First-principles data

When trigonal BaSrPuO₆ [P312, no. 149] is calculated with DFT (r2SCAN), the mean Bader basin volume V_Bader of Ba is 27.4 Å^3, the mean Bader basin volume V_Bader of Sr is 17.6 Å^3, the mean Bader basin volume V_Bader of Pu is 12.6 Å^3 and the mean Bader basin volume V_Bader of O is 17.7 Å^3.
When orthorhombic U₃Co₂Ge₇ [Cmmm, no. 65] is calculated with DFT (r2SCAN), the mean Bader basin volume V_Bader of U is 20.9 Å^3, the mean Bader basin volume V_Bader of Co is 13.3 Å^3 and the mean Bader basin volume V_Bader of Ge is 18.4 Å^3.
We ran r2SCAN+rVV10 on hexagonal K₂NaP [P6₃/mmc, no. 194] and found that its mean Bader basin volume V_Bader of K is 24.1 Å^3, its mean Bader basin volume V_Bader of Na is 13.1 Å^3 and its mean Bader basin volume V_Bader of P is 57.8 Å^3.
When monoclinic Sn₂SiS₄ [Cm, no. 8] is calculated with r2SCAN+rVV10, the mean Bader basin volume V_Bader of Sn is 23.6 Å^3, the mean Bader basin volume V_Bader of Si is 5.8 Å^3 and the mean Bader basin volume V_Bader of S is 29.4 Å^3.
When Cu3Ta8S24 [Pm] is calculated with DFT (r2SCAN), the mean Bader basin volume V_Bader of Cu is 12.6 Å^3, the mean Bader basin volume V_Bader of Ta is 12.1 Å^3 and the mean Bader basin volume V_Bader of S is 24.2 Å^3.
We ran r2SCAN+U+rVV10 on orthorhombic K₂Cu₂Cl₅ [Ima2, no. 46] and found that its mean Bader basin volume V_Bader of K is 20.4 Å^3, its mean Bader basin volume V_Bader of Cu is 13.4 Å^3 and its mean Bader basin volume V_Bader of Cl is 29.9 Å^3.
We ran r2SCAN+rVV10 on BaTe6 [P21/m] and found that its mean Bader basin volume V_Bader of Ba is 29.2 Å^3 and its mean Bader basin volume V_Bader of Te is 37.5 Å^3.
We ran DFT (r2SCAN) on monoclinic La₂MgCo [C2/m, no. 12] and found that its mean Bader basin volume V_Bader of La is 31.2 Å^3, its mean Bader basin volume V_Bader of Mg is 26.3 Å^3 and its mean Bader basin volume V_Bader of Co is 22.6 Å^3.
We ran DFT (r2SCAN) on Mg2Cu2In [C2/m] and found that its mean Bader basin volume V_Bader of Mg is 6.8 Å^3, its mean Bader basin volume V_Bader of Cu is 23.2 Å^3 and its mean Bader basin volume V_Bader of In is 27.9 Å^3.
When monoclinic CdSnSbAs [Cc, no. 9] is calculated with r2SCAN+rVV10, the mean Bader basin volume V_Bader of Cd is 24.9 Å^3, the mean Bader basin volume V_Bader of Sn is 27.9 Å^3, the mean Bader basin volume V_Bader of Sb is 39.2 Å^3 and the mean Bader basin volume V_Bader of As is 32.2 Å^3.
When La2PtIn8 [P4/mmm] is calculated with DFT (r2SCAN), the mean Bader basin volume V_Bader of La is 23.4 Å^3, the mean Bader basin volume V_Bader of Pt is 25.5 Å^3 and the mean Bader basin volume V_Bader of In is 26.0 Å^3.
We ran r2SCAN+rVV10 on triclinic VS₂I₂ [P1̄, no. 2] and found that its mean Bader basin volume V_Bader of V is 9.8 Å^3, its mean Bader basin volume V_Bader of S is 23.5 Å^3 and its mean Bader basin volume V_Bader of I is 40.3 Å^3.
When hexagonal FrNiI₃ [P6₃/mmc, no. 194] is calculated with r2SCAN+U+rVV10, the mean Bader basin volume V_Bader of Fr is 43.4 Å^3, the mean Bader basin volume V_Bader of Ni is 12.5 Å^3 and the mean Bader basin volume V_Bader of I is 44.3 Å^3.
We ran DFT (r2SCAN) on monoclinic Sr₈MgAg₂ [C2/m, no. 12] and found that its mean Bader basin volume V_Bader of Sr is 33.2 Å^3, its mean Bader basin volume V_Bader of Mg is 82.9 Å^3 and its mean Bader basin volume V_Bader of Ag is 62.7 Å^3.
When hexagonal Sc₃IrAl₃Ge₂ [P6̄2m, no. 189] is calculated with DFT (r2SCAN), the mean Bader basin volume V_Bader of Sc is 11.5 Å^3, the mean Bader basin volume V_Bader of Ir is 37.5 Å^3, the mean Bader basin volume V_Bader of Al is 8.3 Å^3 and the mean Bader basin volume V_Bader of Ge is 29.9 Å^3.
We ran DFT (r2SCAN) on monoclinic Zr₃NiBi [P2₁/m, no. 11] and found that its mean Bader basin volume V_Bader of Zr is 18.1 Å^3, its mean Bader basin volume V_Bader of Ni is 18.5 Å^3 and its mean Bader basin volume V_Bader of Bi is 33.7 Å^3.
We ran r2SCAN+rVV10 on rhombohedral Zn₃SnSb₃ [R3̄, no. 148] and found that its mean Bader basin volume V_Bader of Zn is 17.2 Å^3, its mean Bader basin volume V_Bader of Sn is 24.8 Å^3 and its mean Bader basin volume V_Bader of Sb is 33.8 Å^3.
We ran DFT (r2SCAN) on tetragonal Sr₄AgIn₃ [P4/mmm, no. 123] and found that its mean Bader basin volume V_Bader of Sr is 21.9 Å^3, its mean Bader basin volume V_Bader of Ag is 39.8 Å^3 and its mean Bader basin volume V_Bader of In is 44.3 Å^3.
We ran r2SCAN+rVV10 on KYHgCl6 [P-31c] and found that its mean Bader basin volume V_Bader of K is 21.7 Å^3, its mean Bader basin volume V_Bader of Y is 13.9 Å^3, its mean Bader basin volume V_Bader of Hg is 19.7 Å^3 and its mean Bader basin volume V_Bader of Cl is 34.7 Å^3.
When tetragonal Co₅GaAl₄ [P4/mmm, no. 123] is calculated with DFT (r2SCAN), the mean Bader basin volume V_Bader of Co is 16.6 Å^3, the mean Bader basin volume V_Bader of Ga is 11.4 Å^3 and the mean Bader basin volume V_Bader of Al is 5.0 Å^3.
We ran DFT (r2SCAN) on Ca2Pt7InP3 [I-4m2] and found that its mean Bader basin volume V_Bader of Ca is 12.2 Å^3, its mean Bader basin volume V_Bader of Pt is 20.1 Å^3, its mean Bader basin volume V_Bader of In is 13.5 Å^3 and its mean Bader basin volume V_Bader of P is 14.8 Å^3.
When rhombohedral LaSc₂Zn₉ [R3̄m, no. 166] is calculated with DFT (r2SCAN), the mean Bader basin volume V_Bader of La is 22.2 Å^3, the mean Bader basin volume V_Bader of Sc is 12.6 Å^3 and the mean Bader basin volume V_Bader of Zn is 17.6 Å^3.
When monoclinic C₁₄H₉F₅N₂O₂ [P2₁, no. 4] is calculated with r2SCAN+rVV10, the mean Bader basin volume V_Bader of C is 8.7 Å^3, the mean Bader basin volume V_Bader of H is 4.7 Å^3, the mean Bader basin volume V_Bader of O is 16.0 Å^3, the mean Bader basin volume V_Bader of N is 16.5 Å^3 and the mean Bader basin volume V_Bader of F is 14.7 Å^3.
When CoCr(BO3)2 [R-3] is calculated with r2SCAN+U, the mean Bader basin volume V_Bader of Co is 7.2 Å^3, the mean Bader basin volume V_Bader of Cr is 7.6 Å^3, the mean Bader basin volume V_Bader of B is 1.4 Å^3 and the mean Bader basin volume V_Bader of O is 10.9 Å^3.